formula  system  method  remark  result
reaction Ti(CH3CH(CH3)O)4* + H* → Ti(CH3CH(CH3)O)3* + CH3CH(CH3)OH* on Si/Ti-terminated Ti5Si3(0001)  -  harmonic transition-state theory on RPBE//rev-vdW-DF2  the program warned about an electronic state; the saddle is only one stage's, and another may be higher; a much lower path may exist; DFT didn't follow the whole path  log10 of the forward rate constant in s⁻¹ (200 °C, per site at unit coverages) -17.5; log10 of the forward rate constant in s⁻¹ (300 °C, per site at unit coverages) -12.1; log10 of the forward rate constant in s⁻¹ (400 °C, per site at unit coverages) -8.4; log10 of the backward rate constant in s⁻¹ (300 °C, per site at unit coverages) -3.5
Rh(acac)(CO)₂* → Rh(CO)₂* + acac* on Rh(211) with 7.3 CO nm⁻² preadsorbed  1.78 nm² cell, acac: acetylacetonate  harmonic transition-state theory on rev-vdW-DF2  this method missed its lab check on clean surfaces' barriers; may be too fast, as any rise to the separated fragments isn't counted  log10 of the forward rate constant in s⁻¹ (200 °C) 5.8; log10 of the forward rate constant in s⁻¹ (300 °C) 7.1; log10 of the forward rate constant in s⁻¹ (400 °C) 8.0; log10 of the reaction probability per collision from the gas (300 °C, if the layer doesn't block it) 0.0
reaction NiCp(NO)* → Ni(Cp)* + NO* on Si-terminated NiSi2(111) precovered with 7.8 Cl per nm²  supercell area of 1.15 nm²  harmonic transition-state theory on optB88-vdW//rev-vdW-DF2  the same calculation in rev-vdW-DF2 missed its lab check on clean surfaces' barriers; an adsorbed state may be short-lived; the surface itself rearranges; the layer rearranges into a higher form than its reference, and a lower one may exist; only an estimate, as no saddle converged; may be too fast, as any rise to the separated fragments isn't counted  log10 of the forward rate constant in s⁻¹ (200 °C) 1.6; log10 of the forward rate constant in s⁻¹ (300 °C) 3.1; log10 of the forward rate constant in s⁻¹ (400 °C) 4.1
reaction Ni(iPr-dad)2* → Ni(CH3CH(CH3)NCHCHNC(CH3)CH3)(iPr-dad)* + H* on Al/Ni-terminated NiAl(110) precovered with 8.5 H per nm²  1.64 nm² cell, iPr-dad: 1,4-diisopropyl-1,4-diazabutadiene  harmonic transition-state theory on rev-vdW-DF2  this method missed its lab check on clean surfaces' barriers; may be too fast, as any rise to the separated fragments isn't counted  log10 of the forward rate constant in s⁻¹ (200 °C) 4.7; log10 of the forward rate constant in s⁻¹ (300 °C) 6.0; log10 of the forward rate constant in s⁻¹ (400 °C) 6.9